{"compound": "amorphous indium gallium zinc oxide with an atomic ratio of In:Ga:Zn = 1:3:2", "system": "Ga atom (with a share of the trapped electrons; neighbours O at 1.83, 1.88 and 1.95 Å; nearest metal Ga at 2.87 Å; 1.61 Å from the defect) at an O vacancy (charge 0; the missing O was bonded to 2 Ga and 1 Zn; nearest metals Ga at 1.6 Å, Ga at 1.7 Å, Zn at 1.8 Å, Ga at 3.7 Å and Zn at 3.9 Å)", "method": "r²SCAN ΔSCF", "remark": "not checked against measurements; a learned potential made the glass", "Ga 2p core-level shift (CLS) from the mean Ga binding energy in the pristine film [eV]": -0.41}
{"compound": "Si in place of one Mo atom 5.0 Å below the Si-terminated tetragonal MoSi2(112) surface", "method": "r²SCAN+rVV10 on rescaled rev-vdW-DF2 geometries", "remark": "the same calculation in rev-vdW-DF2 missed its lab check on pure metals", "Si_Mo defect formation energy with chemical potentials from solid Si and solid Mo [eV]": 4.63}
{"compound": "NiSi (nickel monosilicide)", "space_group": "Pnma", "system": "iron at the nickel position", "method": "r2SCAN", "relaxation volume in a 192-site supercell [Å3]": -0.8, "separation between the defect atom and its nearest Si neighbour [Å]": 2.23, "net atomic charge of the Fe defect atom from Bader analysis [e]": -0.46}
{"compound": "defect of charge +2 consisting of holes self-trapped as a peroxide in amorphous InGaZnO₄ obtained by cooling at 3 kelvin per picosecond", "system": "in a few-Å radius around an O site at the VB edge, original nearest neighbors Ga 1.82 Å, Zn 1.89 Å, Zn 1.90 Å", "method": "HSE06 (relaxed in HSE06)", "remark": "a learned potential made the glass; not checked against measurements, and a related check on crystals missed; one site in one model; includes a lasting rearrangement of the glass", "effective U of the defect [eV]": -0.53}
{"compound": "MoOCl₄* → MoOCl₃* + Cl* on Mo(110) precovered with 23.2 B/nm²", "system": "lateral cell area: 1.12 nm²", "method": "optB88-vdW//rev-vdW-DF2", "remark": "this method puts whole depositions too far uphill; an adsorbed state may be short-lived", "surface reaction energy ΔE, each adsorbate in its own cell [eV]": -1.72}
{"compound": "gaseous GeH2(py)", "system": "name: dihydrido(pyridine)germanium", "method": "ωB97M-V//ωB97X-D3(BJ)", "Ge(4p) character of the hole left by vertical ionisation [%]": 60, "Ge(4s) character of the hole left by vertical ionisation [%]": 21, "H(1s) character of the hole left by vertical ionisation [%]": 15, "root-mean-square radius of the orbital emptied on vertical ionisation [Å]": 1.7}
{"compound": "anatase titanium dioxide", "system": "iron at the titanium position", "method": "DD-RSH-CAM", "Fe–O nearest-neighbour bond length for charge -1 [Å]": 1.99, "off-center displacement of Fe (charge state -1) [Å]": 0.00, "Fe–O nearest-neighbour bond length for charge -2 [Å]": 1.98, "off-center displacement of Fe (charge state -2) [Å]": 0.00}
{"compound": "clean Si(001)-2×1, strained by +1.5% in its plane", "system": "neutral C atom on Si's site, lateral cell size 2.44 nm²", "method": "r²SCAN+rVV10", "remark": "this method missed its lab check", "segregation energy from the ninth atomic layer to the sixth atomic layer (negative if favourable) [eV]": -0.04}
{"compound": "clean GaN(10-10)", "system": "band of the O-H stretch of OH bonded to Ga (one mode per cell) at the reacting site after the step H2O(g) → OH* + H* (at two bonded surface atoms (bare Ga and bare N)), A_cell = 1.3 nm²", "method": "r²SCAN+rVV10", "remark": "the product may have lower forms", "mean bond length ⟨r⟩ of the stretching bonds [Å]": 0.965, "Cartesian force constant of the bonded pair projected onto the bond axis [eV/Å²]": 48.6}
{"compound": "the gas-phase addition MoOCl4 + HI → Mo(OH)Cl4I", "method": "ωB97M-V//ωB97X-D3(BJ)", "ratio of the Eckart tunneling-corrected to the uncorrected rate constant for the highest TS at 100 °C": 4.4, "ratio of the Eckart tunneling-corrected to the uncorrected rate constant for the highest TS at 200 °C": 2.4, "ratio of the Eckart tunneling-corrected to the uncorrected rate constant for the highest TS at 300 °C": 1.8, "ratio of the Eckart tunneling-corrected to the uncorrected rate constant for the highest TS at 400 °C": 1.5}
{"compound": "LaRh3Ga2", "space_group": "P6/mmm", "system": "r2SCAN structure", "method": "HSE06", "ballistic-limit conductance per cross-sectional area, current crossing the (0001) plane [×10¹⁵ S/m²]": 0.946, "ballistic-limit conductance per cross-sectional area, current crossing the (101̄0) plane [×10¹⁵ S/m²]": 0.380, "ballistic-limit conductance per cross-sectional area, current crossing the (112̄0) plane [×10¹⁵ S/m²]": 0.376, "ballistic-limit conductance per cross-sectional area, current crossing the (101̄1) plane [×10¹⁵ S/m²]": 0.833}
{"compound": "Ru(0001) slab with an ordered (2×2) overlayer of O adatoms in threefold hcp positions (¼ monolayer)", "system": "O atom (in Cl3MoO; bonded to Mo) of reacted MoOCl4 (split into Cl3MoO (on O and Ru) and Cl (on Ru)), adsorbate coverage of 0.99 per nm²", "method": "r²SCAN ΔSCF on r²SCAN+rVV10 geometries", "remark": "its lab check passed, but had no case like this; other products may be lower", "BE(O 1s) relative to the Fermi edge with single-line experimental calibration [eV]": 530.11}
{"compound": "AlAs (aluminum arsenide)", "space_group": "F4̄3m", "system": "Shockley partial of 30° character, Burgers vector 1/6⟨112⟩, line along ⟨110⟩, glide plane (111), core structure: glide set, with its core atoms paired along the line, dipole array with cores 19 Å apart", "method": "r2SCAN", "remark": "not checked against measurements", "d_min(Al-As) at the Al core [Å]": 2.41, "max. Al-As bond length, Al core [Å]": 2.56, "d_Al-Al (Al core) [Å]": 2.59}
{"compound": "C₆H₆ adlayer on the N/Ti-terminated TiN(100) surface", "system": "lateral cell area: 1.07 nm²", "method": "rev-vdW-DF2", "Φ at 0.9 adsorbates per nm² [eV]": 2.93, "mean atoms-in-molecules (Bader) net charge per adsorbate at 0.9 per square nanometre [e]": -0.05, "Φ at 1.9 adsorbates per nm² [eV]": 2.85, "mean atoms-in-molecules (Bader) net charge per adsorbate at 1.9 per square nanometre [e]": -0.07, "Φ at 2.8 adsorbates per nm² [eV]": 2.79, "mean atoms-in-molecules (Bader) net charge per adsorbate at 2.8 per square nanometre [e]": -0.06}
{"compound": "amorphous In-Ga-O with In:Ga = 2:1", "system": "O atom (bonded to 3 In and 1 Ga; 3.88 Å from the defect) at an O vacancy holding two H (charge +2; as one H on metal and a hydroxyl; the missing O was bonded to 4 In; nearest metals In at 2.1 Å, In at 2.2 Å, In at 2.3 Å, In at 2.6 Å and In at 3.6 Å)", "method": "r2SCAN", "remark": "not checked against measurements; a learned potential made the glass; without the cell's charged background, about 0.2 eV higher per unit of positive charge; with the core hole its sign may differ", "initial-state O 1s core-level binding energy shift relative to the O average in the defect-free film [eV]": 1.04, "O 1s binding energy shift in the initial-state approximation, relative to the same atom without the defect [eV]": 0.36}
{"compound": "amorphous indium gallium zinc oxide with an atomic ratio of In:Ga:Zn = 3:1:2", "system": "O atom (neighbours Ga at 1.91 Å (which has 4 O), In at 2.14 Å (5 O), In at 2.14 Å (5 O); 2.58 Å from the defect) at an O vacancy (charge +2; the missing O was bonded to 3 In; nearest metals In at 2.1 Å, In at 2.2 Å, In at 2.6 Å, In at 2.7 Å and Zn at 3.6 Å), 1 eV smearing, energy calibration from the experimental ZnO peak position", "method": "r²SCAN with a full core hole", "remark": "not checked against measurements; a learned potential made the glass", "O K-edge absorption cross section at the 1st of 3 peaks [Mb]": 1.32, "maximum cross-section σ_max of O K-edge absorption peak 2 of 3 [Mb]": 0.71, "σ_abs at the 3rd of 3 O K-edge peaks [Mb]": 0.49}
{"compound": "intermediate of the gas-phase silylation Ir(acac)(cod) + Si2H6 → Ir(SiH3)(cod) + SiH3OC(CH3)(CHC(CH3)(O))", "system": "singlet, whose only reacting bonds are the old Ir-O and the new Ir-Si; acac: acetylacetonate, cod: 1,5-cyclooctadiene", "method": "PW6B95-D3(BJ)//ωB97X-D3(BJ)", "remark": "not checked against measurements", "relative enthalpy at 298 K (vs. separated reactants) [kJ mol⁻¹]": -74.3}
{"compound": "monoclinic hafnium oxide", "space_group": "P2₁/c", "system": "rhodium at an interstitial site, net charge -1 e", "method": "r2SCAN", "net Bader charge of one oxygen atom located 3.1 Å from the center of the defect, for the higher-valued of 2 kinds of site there [e]": -1.30, "QTAIM charge of a single Hf atom 4.9 Å away from the defect centre [e]": 2.64}
{"compound": "1T-hafnium disulfide", "system": "carbon at an interstitial site", "method": "r²SCAN+rVV10 with HSE06 band edges", "remark": "a lower state may be missing; a charge may not be stable", "(2+/+) CTL above the VBM [eV]": 0.61, "(2+/+) CTL below the CBM [eV]": 1.24, "(+/0) CTL above the VBM [eV]": 0.69, "(+/0) CTL below the CBM [eV]": 1.17, "(0/-) CTL above the VBM [eV]": 0.96, "(0/-) CTL below the CBM [eV]": 0.89}
{"compound": "N₂H₄ on Ge(100)-(2×1) with each dimer atom capped by a single H", "system": "non-dissociative adsorption, θ = 0.78 nm⁻²", "method": "HSE06-D3//r²SCAN+rVV10", "remark": "not checked against measurements", "energy of adsorption, negative when adsorption is favorable [eV]": -0.33}
{"compound": "amorphous Ga-Zn-O with Ga:Zn = 1:5", "system": "O vacancy (charge +1; the missing O was bonded to 1 Ga and 2 Zn; nearest metals Ga at 1.7 Å, Zn at 1.9 Å, Zn at 2.3 Å, Zn at 3.3 Å and Zn at 3.6 Å)", "method": "r2SCAN", "remark": "not checked against measurements; a learned potential made the glass; the structure isn't a minimum in HSE06; this form is never the stable one in HSE06", "standard deviation σ of the entire In, Ga and H hyperfine pattern in ESR [mT]": 69.2, "RMS field spread σB of the whole In, Ga and H EPR hyperfine pattern about its center of gravity (largest single-nucleus contribution excluded) [mT]": 0.6, "normalized participation ratio of the spin density (~150-atom cell)": 0.046}
{"compound": "amorphous Si3N4 with 4.3 NH2 and 4.3 NH per nm²", "system": "SiH2I2 adsorbed, 1.16 nm² cell", "method": "HSE06-D3(BJ)//r²SCAN+rVV10", "remark": "not checked against measurements; one patch of a glass that a learned potential made; the adsorbed molecule has a nearly broken bond; the slab has a lower form", "molecular ΔE_ads (negative for binding) [eV]": -1.35}
{"compound": "the gas-phase dissociation PGMEA → CH3CHOC(O)CH3 + CH2OMe", "system": "parent molecule: 1-methoxy-2-propyl acetate", "method": "B2GP-PLYP-D3(BJ)//ωB97X-D3(BJ)", "remark": "not checked against measurements", "dissociation energy at 0 K [eV]": 3.50}
{"compound": "the reaction cyclo[CH2CH2CH2CH2CH]* → cyclo[CH2CH2CH2CHCH]* + H* on Ni-terminated δ-Ni2Si(100) (axes b < a < c)", "method": "harmonic transition-state theory on r²SCAN+rVV10//rev-vdW-DF2", "remark": "the same calculation in rev-vdW-DF2 missed its lab check on barriers", "log10(k1/s⁻¹), forward step, T = 200 °C": 13.0, "log10(k1/s⁻¹), forward step, T = 300 °C": 13.1, "log10(k1/s⁻¹), forward step, T = 400 °C": 13.1, "log₁₀(k_−1/s⁻¹), reverse step, per site with θ = 1 for each reacting adsorbate, T = 300 °C": 9.4}